Simulation summary

r2SCAN meta-GGA run on Co6Ga5Ge [Cmmm] finished: plasma frequency = 4.24 eV, rms Fermi velocity ⟨v_F²⟩^(1/2) = 5.66 ×10⁵ m/s, bulk resistivity × electron mean free path = 16.5 ×10⁻¹⁶ Ω m², lowest plasma frequency ω_p = 3.87 eV, maximum Drude plasma frequency = 4.84 eV, ρ_0λ along the best axis = 12.5 ×10⁻¹⁶ Ω m²
r2SCAN meta-GGA run on Mg3Rh4Ge [I4/mmm] finished: plasma frequency = 5.75 eV, rms Fermi velocity ⟨v_F²⟩^(1/2) = 7.57 ×10⁵ m/s, bulk resistivity × electron mean free path = 11.9 ×10⁻¹⁶ Ω m², lowest plasma frequency ω_p = 5.35 eV, maximum Drude plasma frequency = 5.93 eV, ρ_0λ along the best axis = 11.0 ×10⁻¹⁶ Ω m²
r2SCAN meta-GGA run on Ga2Ir5La2 [R-3m] finished: plasma frequency = 2.42 eV, rms Fermi velocity ⟨v_F²⟩^(1/2) = 2.68 ×10⁵ m/s, bulk resistivity × electron mean free path = 25.7 ×10⁻¹⁶ Ω m², lowest plasma frequency ω_p = 2.27 eV, maximum Drude plasma frequency = 2.69 eV, ρ_0λ along the best axis = 21.9 ×10⁻¹⁶ Ω m²
r2SCAN meta-GGA run on CoNi2PtSc4 [R-3m] finished: plasma frequency = 2.35 eV, rms Fermi velocity ⟨v_F²⟩^(1/2) = 2.66 ×10⁵ m/s, bulk resistivity × electron mean free path = 26.2 ×10⁻¹⁶ Ω m², lowest plasma frequency ω_p = 1.71 eV, maximum Drude plasma frequency = 2.61 eV, ρ_0λ along the best axis = 21.8 ×10⁻¹⁶ Ω m²